Simulation summary

## Pd5Cu2Al in Pbam
r²SCAN results
interband ε2 (0.5 eV): 75
interband ε2 (0.75 eV): 73
interband ε2 (1 eV): 45
interband ε2 (1.25 eV): 32
interband ε2 (1.5 eV): 25
interband ε2 (2 eV): 16

## CaNaO4Ta in Cmcm
r²SCAN results
energy above hull: 75 meV/atom
cohesive energy: 6.16 eV/atom
density: 4.85 g/cm³
formation energy with spin-orbit coupling: -2.952 eV/atom

## GaMg2Rh4Sn in P4/mmm
r²SCAN results
mean interband ε2 from 800 to 2500 nm: 22

## half-Heusler TiPtGe in F-43m
GW (G0W0@r²SCAN) results
calculated least direct gap: 2.06 eV
quasiparticle weight at valence top: 0.72
quasiparticle weight at conduction bottom: 0.69
calculated band gap with spin-orbit coupling: 1.06 eV
calculated least direct gap with spin-orbit coupling: 1.98 eV

## C10H16Br2N2Ni in P-1
r²SCAN+rVV10 results
volume: 10 Å³/atom

## Ag3La2MgSn4 in P-4m2
r²SCAN results
interband ε2 (3 eV): 15
interband ε2 (5 eV): 6.0

## CuF6In in C2/m
r²SCAN+rVV10 results
mean Bader basin volume (Cu): 7.0 Å³
mean Bader basin volume (In): 11.3 Å³
mean Bader basin volume (F): 13.3 Å³

## FeCo3 in P2/m
r²SCAN results
resistivity times mean free path along worst axis: 8.22 ×10⁻¹⁶ Ω m²
spin polarisation of current: 64 %